harmonic transition-state theory on RPBE//rev-vdW-DF2 gives the reaction Rh(C2H4)2(acac)* → Rh(CH3C(O)CHC(CH2)O)(C2H4)2* + H* on Rh(111) precovered with 23.5 B per nm² (1.57 nm² cell, acac: acetylacetonate) (remark: the surface itself rearranges; the layer rearranges into a lower form than its reference; the layer has a lower arrangement that the search missed; the search may have missed a lower arrangement of the layer) a log10 of the backward rate constant in s⁻¹ (300 °C, per site at unit coverages) of -8.2.

harmonic transition-state theory on RPBE//rev-vdW-DF2 gives the reaction SiH* → H* + Si* on Si-terminated tetragonal MoSi2(112) (remark: the saddle is mainly another motion than the bond's breaking) a log10 of the backward rate constant in s⁻¹ (300 °C, per site at unit coverages) of 5.5.

harmonic transition-state theory on rev-vdW-DF2 gives the step MoCl<sub>5</sub>* + B* → MoCl<sub>4</sub>* + BCl* on Mo(110) with a preadsorbed B coverage of 23.2 nm⁻² (1.12 nm² surface supercell) (remark: this method missed its lab check on clean surfaces' barriers; an adsorbed state may be short-lived; the barrier may be too low, as DFT didn't follow the whole path; DFT didn't follow the whole path) a log10 of the backward rate constant in s⁻¹ (300 °C, per site at unit coverages) of -16.6.

harmonic transition-state theory on optB88-vdW//rev-vdW-DF2 predicts that the reaction Ru(CH2CHCHCH2)(PhEt)* → Ru(cyclo[C(CH2CH2)CHCHCHCHCH])(CH2CHCHCH2)* + H* on Ru(10-15) (PhEt: ethylbenzene) (remark: the same calculation in rev-vdW-DF2 missed its lab check on barriers; a bond is so stretched that an adsorbate may be little more than its pieces; DFT didn't follow the whole path; further bonds break past the saddle) has a log10 of the backward rate constant in s⁻¹ (300 °C, per site at unit coverages) of -6.0.